Computed values

crystal	case	functional	remark	log10 of the reactive uptake coefficient at 300 °C, excluding site blocking by the layer
reaction Ru(cymene)(chd)* → Ru(chd)* + cymene* on Ru(0001) precovered with 3.8 NH per nm²	1.59 nm² cell, chd: 1,3-cyclohexadiene, cymene: p-cymene	harmonic transition-state theory on rev-vdW-DF2	this method missed its lab check on clean surfaces' barriers; any barrier to entering the layer is left out; DFT didn't follow the whole path; the saddle is mainly another motion than the bond's breaking; may be too fast, as any rise to the separated fragments isn't counted	-4.5